Calculated properties

formula & space group & functional & calculated VBM–CBM gap [eV] & experimental value \\
\hline
sodium orthoborate & P63/m & HSE06 & 4.45 & - \\
KCu2Se2 & I4/mmm & rev-vdW-DF2 & 0.00 & - \\
pyrite-type CdS2 & - & HSE06 with spin-orbit coupling & 2.21 & - \\
Ca2ZrGeN4 & I-4 & HSE06 & 3.89 & - \\
Ba5Lu2Hf5O18 & P21 & HSE06 & 5.06 & - \\
LiV3O4 & I4/mmm & HSE06 & 0.95 & - \\
defect chalcopyrite zinc gallium selenide & I-4 & HSE06 & 2.52 & band gap = 2.2 eV (defect chalcopyrite, 298 K, approximate) \\
CaHgO2 & R-3m & r2SCAN & 2.82 & - \\
Cs2Ta3I5Br4 & C2/m & HSE06 & 1.71 & - \\
half-Heusler LiMgBi & F-43m & HSE06 & 0.65 & band gap = 0.4 eV (antifluorite type) \\
Lu4In2O9 & Pmm2 & HSE06 & 2.65 & - \\
KBH3 & R-3m & HSE06 & 5.31 & - \\
TiPt8 & I4/mmm & PBE & 0.00 & - \\
CsNa2Cu3P2 & R-3m & HSEsol & 1.08 & - \\
TlVO3 & Cm & HSE06 & 3.31 & - \\
Cs2LiScP2 & Ibam & HSEsol & 1.78 & - \\
LiGd4O2N3 & C2/m & r2SCAN & 0.85 & - \\
SrPtGe3 & I4mm & PBE & 0.00 & band gap = 0 eV (BaNiSn3 type, a metal, no gap) \\
Sr2CoInO5 & Ima2 & HSE06 & 0.00 & - \\
Ba2Cu3O4Br2 & I4/mmm & r2SCAN & 0.00 & - \\
CaTiS2 & R-3m & HSE06 & 1.25 & - \\
LiTiSbO5 & P-1 & HSE06 & 4.40 & - \\
half-Heusler HfRhSb & - & HSE06 & 1.47 & - \\
CsHfO2F & P4/mmm & HSEsol & 4.23 & - \\